First-principles data

formula	space group	case	theory	result
trigonal In2TeO6	No. 150	partner: Ag(001)	r2SCAN	work of adhesion to Ag(001) by r2SCAN 1.20 J/m²; wetting ratio with Ag(001) by r2SCAN 0.60; energy of the interface with Ag(001) by r2SCAN 1.36 J/m²
monoclinic Hf2BiYO8	No. 3	partner: Ag(001), face: (1 1 0)	r2SCAN	work of adhesion to Ag(001) by r2SCAN 1.41 J/m²
rhombohedral LuBN2	No. 167	partner: Ag(001)	r2SCAN	work of adhesion to Ag(001) by r2SCAN 0.98 J/m²
triclinic ThLuCaB3N6	No. 2	partner: Ag(001)	r2SCAN	work of adhesion to Ag(001) by r2SCAN 0.82 J/m²